defect complex of an oxygen vacancy and an added sulfur atom near the a-HfO$_{2}$/a-In$_{2}$O$_{3}$ heterointerface (0.0 Å deep in a-HfO$_{2}$, measured from interface 1) was studied in DFT-r2SCAN (remark: one site in one model; a metastable level in HSE06; the glass itself may hold the carrier; includes a wider rearrangement of the stack; its depth differs with its charge; the same calculation in HSE06 missed its lab check), where its transition level above valence band of amorphous In2O3 (+3/+2) equals 0.19 eV.